Computed values

When CH3NCH2CH2N adsorbed on Al/Ni-terminated NiAl(110) is calculated with RPBE//rev-vdW-DF2 (remark: the same calculation in rev-vdW-DF2 missed its lab check), the formation energy E_f with respect to gaseous CH4, NH3 and H2 is 4.59 eV.
When the reaction Si(NH2)3(OSiF3) + H2O → Si(OH)(NH2)3 + SiF3(OH) in aqueous solution (un-ionized molecules at 1 M in pure water, without explicit solvation) is calculated with r2SCAN-D4/SMD//B3LYP-D4 (remark: checked against only a few measurements), the ΔG of reaction (25 °C) is 9.5 kJ mol⁻¹.
When a shorted MIM capacitor with a wurtzite Al0.67Sc0.33N(0001) dielectric and Pt(111) electrodes (8 cation planes thick, ordered alloy with zigzag chains of the rarer cation, fcc Pt strained to fit the film, abrupt single-domain model, with 1/3 H added for each outermost cation at its top interface, polarized toward the top interface) is calculated with TASK on r2SCAN+rVV10 geometries (remark: not checked against measurements), the out-of-plane electric field E_film (negative if opposed to the polarization P) is 1.6 MV/cm.
When water-solvated SiH(GeH3)F-GeH3 (starting species, no attack yet on the dash-marked bond) is calculated with ωB97M-V/SMD//B3LYP-D4, the Wiberg bond index (WBI) for the Si-Ge bond to the departing group is 0.97, the IAO charge on the central Si atom is 0.81 e, the leaving Ge atom charge (IAO) is 0.21 e, the HOMO energy level (E_HOMO) is -9.451 eV and the E_LUMO (possibly a diffuse state) is 0.925 eV.